First-principles data

DFT (r2SCAN) run on NaBa2AlO4 (space group P2_13) finished: formation energy per atom = -2.70 eV per atom
DFT (r2SCAN) run on BaAc4NiS4 (space group Pmmn) finished: formation energy per atom = -1.88 eV per atom
r²SCAN+U+rVV10 run on V2Si2O8(OH)2·H2O (space group P2_12_12) finished: formation energy per atom = -2.12 eV per atom
DFT (r2SCAN) run on Ru2ZrGa (space group P4/mmm) finished: formation energy per atom = -0.60 eV per atom
DFT (PBEsol) run on RbLa4InTe4 (space group P2/m) finished: formation energy per atom = -1.27 eV per atom
r²SCAN+rVV10 run on Rb2LuScO4 (space group Pmma) finished: formation energy per atom = -3.00 eV per atom
r²SCANh run on Li11CuZr4Nb4Te8O48 (space group P1) finished: formation energy per atom = -2.11 eV per atom
DFT (r2SCAN) run on NbGa2Al (space group I-4m2) finished: formation energy per atom = -0.42 eV per atom